Simulation summary

r2SCAN+rVV10 run on SiO2(101) surface (α-cristobalite) bearing 4.9 OH/nm² as single silanols, reaction O-H* + VO(OiPr)3 → O-VO(OiPr)2* + iPrOH (first ligand exchange), 1.63 nm² supercell finished: net charge of the reacting H atom from Bader analysis of the transition state = 0.65 e, net charge of the reacting V atom from Bader analysis of the transition state = 2.25 e
r2SCAN with half a core hole run on underdense amorphous InGaZnO4 of density 5.24 g/cm³, O atom (of a hydroxyl; neighbours In at 2.22 Å (which has 5 O), In at 2.25 Å (6 O), In at 2.30 Å (5 O); H at 0.969 Å; 0.97 Å from the defect) at interstitial H (charge +1; as a hydroxyl; nearest metals In at 2.6 Å, In at 2.7 Å, In at 2.7 Å, Zn at 2.7 Å and Zn at 3.6 Å), spectral broadening 1 eV, measured ZnO peak used as the energy calibration standard (remark: not checked against measurements; a learned potential made the glass) finished: O K-edge absorption cross section at the 1st of 3 peaks = 0.98 Mb, σ_abs at O K-edge peak 2 of 3 = 1.03 Mb, absolute height of the 3rd of 3 oxygen K-edge absorption peaks = 0.55 Mb
transition-state theory on optB88-vdW//r2SCAN+rVV10 run on clean Cu(111), reaction RuCp2 → C10H9Ru* + H* (by C-H scission; RuCp2 = bis(cyclopentadienyl)ruthenium) at a full inhibitor layer of ethanol (bound by EtOH → C2H5O* + ½ H2; 4.7 per nm²), in-plane cell area 1.48 nm², pressure of the gas 10 Pa (remark: not checked against measurements; an unconfirmed saddle; the inhibitors move aside, over an unknown barrier; with estimated vibrations) finished: Arrhenius activation energy at 250 °C, relative to the adsorbed state = 1.70 eV, log10 of the forward rate constant from the adsorbed state (s⁻¹) at 250 °C = -3.7, log10(k_rev/s⁻¹) at 250 °C = 8.6, log10 of the fraction of impinging molecules that react at 250 °C = -14.2
r2SCAN+rVV10 run on freestanding HfO2 membrane with (011) faces and 12 cation layers, derived from the antipolar orthorhombic Pbca polymorph, orientation given in the axes of a 10.0 × 5.2 × 5.0 Å cell, both faces clean (remark: not checked against measurements) finished: average nearest-neighbour bond length in cation plane 1 counted inwards from the surface (mean of upper and lower faces) = 2.036 Å, average nearest-neighbour bond length in cation plane 2 counted inwards from the surface (mean of upper and lower faces) = 2.127 Å, average nearest-neighbour bond length in cation plane 3 counted inwards from the surface (mean of upper and lower faces) = 2.137 Å, average nearest-neighbour bond length in cation plane 4 counted inwards from the surface (mean of upper and lower faces) = 2.134 Å, average nearest-neighbour bond length in cation plane 5 counted inwards from the surface (mean of upper and lower faces) = 2.133 Å, average nearest-neighbour bond length in cation plane 6 counted inwards from the surface (mean of upper and lower faces) = 2.133 Å
rev-vdW-DF2//r2SCAN+rVV10 run on clean W(110), reaction AlCl3 → AlCl2* + Cl* at a full inhibitor layer of (dimethylamino)trimethylsilane (bound by SiMe3(NMe2) → SiC5H14N* + ½ H2; 2.0 per nm²), less one molecule per cell,, surface cell area 1.48 nm² (remark: not checked against measurements) finished: transition-state energy relative to the separated reactants = -2.79 eV, barrier height measured from the adsorbed state = 0.07 eV, final-state energy with products adsorbed, relative to reactants at infinite separation = -2.84 eV
ωB97M-V//ωB97X-D3(BJ) run on gas-phase dissociation Me-amd⁺ (rearranged) → CH3NCNCH3 + CH3⁺, parent molecule: the neutral radical of the N,N'-dimethylacetamidinato ligand (remark: not checked against measurements) finished: dissociation energy at 0 K = 2.71 eV
DD-PBE0 on HSE06 geometries run on Si, interstitial nitrogen (N_i), charge 0, spin 1/2, about Cs symmetry, nucleus: Si with 1 N at 1.78 Å and 4 Si at 2.33 to 2.65 Å, 2.65 Å from the atom with the most spin (remark: rough, as it's sensitive to the k-mesh; the isotropic part lacks core polarization) finished: Fermi-contact hyperfine coupling a for silicon-29 = -18.1 MHz, axial spin-dipolar term b of the ²⁹Si A-tensor (A∥ = a_iso + 2b) = -1.52 MHz
HSE06-D3(BJ)//r2SCAN+rVV10 run on a-Si2N2O with NH2, OH and NH surface densities of 1.7, 3.4 and 3.4 nm⁻², reaction O-H* + B2H6 → O-BH2* + BH3* + H2 (with further changes of bonds), surface cell area 1.18 nm² (remark: r2SCAN+rVV10 missed its lab check on barriers; a lower path may exist; its edge-sharing tetrahedra may be unusually reactive; one patch of a glass that a learned potential made; other bonds change too; the slab has a lower form) finished: barrier height measured from the adsorbed state = 0.86 eV, transition-state energy relative to the separated reactants = 0.45 eV
r2SCAN+rVV10 run on a free-standing (100) film of 8 cation layers cut from anatase (I41/amd) TiO2, 2×1 cell, with 4 × (O replaced by NH) on each face per 72 Å² cell (remark: not checked against measurements) finished: mean cation–O bond length for 3-coordinate O at the surface = 1.99 Å, ⟨q_Bader⟩ of surface O_3c = -1.25 e
DFT-r2SCAN run on 3C-SiC (F-43m, no. 216), gallium on the silicon site (GaSi), ground-state configuration in each charge state (remark: not checked against measurements) finished: relaxation volume (charge state -1, electron reservoir at the VBM) = 4.4 Å3, V_rel (q = -1, EF = CBM) = 4.9 Å3, change in formation energy per unit tensile biaxial strain in the (001) plane for charge state -1 with the Fermi level at the valence band maximum = -85 meV/%, rate of change of formation energy with axial tensile strain, stress applied along [110] only, charge -1, electron chemical potential at the valence band maximum = -45 meV/%
DFT-r2SCAN run on self-trapped-hole peroxide center with net charge +2 in amorphous In-Ga mixed oxide ([In]:[Ga] = 1:1), on atoms within a few Å of an O site at the top of the valence band, originally bonded to In at 2.00 Å, In at 2.04 Å (remark: a learned potential made the glass; not checked against measurements, and a related check on crystals missed; a single hole may be bound too weakly; one site in one model; includes a lasting rearrangement of the glass; the holes would rather be in the valence band) finished: effective correlation energy U_eff = -0.37 eV
rev-vdW-DF2 run on the reaction MoCp(CO)2(NO)* → Mo(CO)2(NO)* + (Cp)* on Mo(110) precovered with 11.4 H per nm², 1.75 nm² cell (remark: this method missed its lab check on clean surfaces' barriers; an adsorbed state may be short-lived; DFT didn't follow the whole path) finished: transition-state energy relative to the adsorbed reactant = 4.31 eV
DFT-PBEsol run on wurtzite-type AlN with lithium substituted on 8.33% and titanium on 16.7% of the cation sites, relaxed lattice parameters and positions (zero stress), one Al36Ti8Li4N48 SQS, no configurational averaging finished: κ⊥ (static, perpendicular to c, fixed strain) = 10.08, static dielectric constant along c at fixed strain = 12.57
PBE0-D3(BJ)//ωB97X-D3(BJ) run on the gas-phase dissociative ionization e⁻ + GeH3(NEtMe) → GeH2(NEtMe) + H⁺ + 2 e⁻ (remark: not checked against measurements) finished: thermochemical reaction threshold ΔE(0 K) = 16.82 eV
DFT (LDA) run on vacancy-compensated Mn-doped Pca2₁ HfO2, Mn on 3.12% of cation sites and vacancies on 1.56% of O sites, zero stress, one Hf31MnO63 SQS supercell, coherent switching path through the t-phase (remark: the same calculation in r2SCAN+rVV10 missed its lab check; real films switch at far lower fields) finished: forward intrinsic coercive field (maximum-slope estimate from the switching path) = 15.6 MV/cm, intrinsic coercive field from max. dE/dP along the path, backward switching = 13.9 MV/cm
HSE06 at r2SCAN's lattice run on HfZrO4 (Pc), Al on Zr's site next to interstitial H, polar orthorhombic phase, Hf and Zr in alternate (001) planes, charge 0, C1 symmetry, local vibrational mode: the highest of 2 found about its light atoms, mainly a stretch of O-H (remark: further local modes may be missing; rough, as the stretch pulls hard on its neighbours) finished: harmonic wavenumber = 3564 cm⁻¹
HSE06 on r2SCAN geometries run on gallium zinc oxide (amorphous, 2 Ga per 1 Zn), O atom (neighbours Ga at 1.81 Å (which has 4 O), Ga at 1.90 Å (4 O), Ga at 2.14 Å (5 O); 2.38 Å from the defect) at an O vacancy (charge +1; the missing O was bonded to 2 Ga and 1 Zn; nearest metals Zn at 1.6 Å, Ga at 1.7 Å, Ga at 3.1 Å, Ga at 3.3 Å and Ga at 3.3 Å) (remark: a learned potential made the glass; this form is never the stable one in HSE06) finished: integrated s spin density within the atom's PAW sphere = 0.006 electrons, atomic p spin population (PAW sphere) = 0.063 electrons
rev-vdW-DF2 run on CCHC(C)CHCCHC(ads) → CHCCHC(C)CHC(ads) + C(ads) on Ru(10-11) (remark: this method missed its lab check) finished: transition-state energy relative to the adsorbed reactant = 1.17 eV
HSE06 on r2SCAN geometries run on amorphous In-Ga oxide (In:Ga = 3:1), In atom (neighbours O at 2.09, 2.17, 2.18, 2.22, 2.23 and 2.30 Å; nearest metal In at 3.22 Å; 7.03 Å from the defect) at an O vacancy holding one H (charge 0; as H on metal; the missing O was bonded to 2 In and 2 Ga; nearest metals Ga at 2.0 Å, In at 2.3 Å, Ga at 2.4 Å, In at 2.4 Å and Ga at 3.4 Å) (remark: not checked against measurements; a learned potential made the glass; it may ionize in a larger cell; this method's Ga and In couplings were 30 to 70% too small in two measured radicals; the isotropic part lacks core polarization; this form is never the stable one in HSE06) finished: isotropic hyperfine constant A_iso of ¹¹⁵In = 55.8 MHz, smallest-magnitude eigenvalue of the In-115 hyperfine matrix = 55.3 MHz, ¹¹⁵In hyperfine coupling tensor principal component (intermediate in magnitude) = 55.5 MHz, ¹¹⁵In hyperfine coupling tensor principal component (largest in magnitude) = 56.7 MHz
r2SCAN + T-matrix and Boltzmann transport run on β-Si3N4 (P6_3/m, no. 176), tantalum on the silicon site (TaSi), charge state +1, free-carrier scattering neglected, defect concentration 1 × 10²⁰ cm⁻³, directionally averaged (remark: this method missed its lab check on dopants that give free carriers; this method makes the pure crystal's conductivity far too high) finished: LTC at 300 K with the defect modelled solely by its mass difference ΔM = 68.6 W/mK
r2SCAN-D4//PBE0-D3(BJ) run on gas-phase reaction Hf(NMe2)3(OiPr) → Hf(NMe2)3 + OiPr (remark: not checked against measurements) finished: bond dissociation enthalpy, ΔH_298 = 487.5 kJ/mol
DD-RSH-CAM run on zinc-blende GeSi (F-43m), interstitial F finished: minimum F–Si interatomic distance in charge state +1 = 1.68 Å, minimum F–Si interatomic distance in charge state -1 = 1.75 Å
HSE06-D3(BJ)//r2SCAN+rVV10 run on GaF3(01-12) at its fivefold site, reaction Ga* + F* + HI(g) → GaI* + HF(g) at a top Ga atom (originally bonded to 5 F), 2.01 nm² supercell (remark: not checked against measurements; a state may be metastable) finished: reaction energy of ligand uptake = -0.49 eV
PBE0-D3(BJ)//ωB97X-D3(BJ) run on gas-phase dissociative electron attachment e⁻ + SiMe2(OEt) → SiMe2⁻ + OEt (remark: not checked against measurements; a structure keeps a stray imaginary mode) finished: thermochemical reaction threshold ΔE(0 K) = 3.17 eV
BEEF-vdW on rescaled rev-vdW-DF2 geometries run on Sn_Si defect 2.6 Å beneath the Si-terminated MnP-type RhSi(011) surface, lattice parameters b < a < c (remark: the same calculation in rev-vdW-DF2 missed its lab check on pure metals) finished: formation energy of substitutional Sn on the Si site (relative to bulk solid α-Sn and Si) = 1.32 eV, seg. energy (ref. like site at depth 4.2 Å, negative favors this site) = -0.31 eV
DFT-PBEsol run on sphalerite-type ZnO with Mg occupying 25% of the cation sublattice, relaxed lattice parameters and positions (zero stress), one Zn36Mg12O48 SQS, no configurational averaging (remark: not checked against measurements) finished: total energy difference with respect to the wurtzite phase = 21.2 meV per formula unit
DD-RSH-CAM run on alpha-Al2O3 (R-3c), Ca on Al's site (remark: a lower state may be missing; a further charge may be stable; this method missed its lab check) finished: lower end of the stable charge-state range = -1 e
LAK on r2SCAN geometries run on amorphous In-Ga-Zn-O (In:Ga:Zn = 1:1:4), O atom (neighbours Ga at 1.87 Å (which has 4 O), Zn at 1.92 Å (4 O), Zn at 2.05 Å (4 O), In at 2.27 Å (6 O); 3.22 Å from the defect) at interstitial H (charge -1; as H on metal; nearest metals Ga at 1.5 Å, In at 2.3 Å, Zn at 2.5 Å, Zn at 2.5 Å and Zn at 3.1 Å) (remark: such values missed their lab check; a learned potential made the glass; usually not the lowest form at this charge; includes a lasting rearrangement of the glass) finished: nuclear quadrupole coupling constant C_Q of ¹⁷O = 2.11 MHz, electric field gradient asymmetry parameter = 0.50
RPBE ΔSCF on r2SCAN+rVV10 geometries run on clean NiSi(010) surface (indexed in Pnma with b as the shortest axis), In atom (in CH3In; bonded to C, and to 2 Ni and 2 Si of the surface) of reacted InMe3 (split into CH3In (on Ni and Si) and 2 × CH3 (on Si)), 0.89 nm⁻² coverage (remark: not checked against measurements; the thin slab distorts; the surface is metastable, as it has a lower form; other products may be lower) finished: core-level In 3d5/2 binding-energy shift (relative to In bonded to 3 C in gaseous InMe3, after adding the adsorbate-free surface's work function) = -1.99 eV
DFT (LDA) run on rutile-type TiO2–HfO2 superlattice with (001) interfaces, 1 and 1 cation planes in turn, stress-free, space group Cmm2, the ideal rutile cell's axes a ≤ b, single domain at 0 K and fixed strain (remark: the same calculation in r2SCAN+rVV10 missed its lab check; the cell is polar, so this may be a frozen ferroelectric's response; undoped rutile TiO2 comes out much too soft) finished: average total (electronic + ionic) dielectric constant = 36.1, out-of-plane static relative permittivity = 33.2, εa(0) = 37.6, static κ along the b axis = 37.6, static dielectric constant along c = 33.2
r2SCAN+rVV10 run on amorphous SiOCN with 11% H (modelled as Si40O40N18C10H14), reaction Si-N + H2 → Si-H + H-N of one molecule with one Si-N bond, at one 1.74 Å bond picked for a low transition state, with the attacked Si bonded to 1 O, 1 N and 2 C, and the leaving N to 1 H and 2 Si at angles of 113° and 121° to the bond, in the product (remark: the glass is a bond-switching model) finished: internuclear distance r between the attacked silicon and the leaving nitrogen = 3.09 Å, distance between the attacked Si and the attacking H of the molecule = 1.46 Å, H–H separation between the attacking and transferring atoms of the molecule = 2.11 Å, leaving N–transferred H separation = 1.01 Å
HSE06 on r2SCAN geometries run on a-In2O3, O atom (bonded to 4 In; 2.66 Å from the defect) at an O vacancy (charge 0; the missing O was bonded to 4 In; nearest metals In at 1.6 Å, In at 2.1 Å, In at 2.1 Å and In at 2.7 Å) (remark: such values missed their lab check; a learned potential made the glass; it may ionize in a larger cell) finished: nuclear quadrupole coupling constant C_Q of ¹⁷O = 1.69 MHz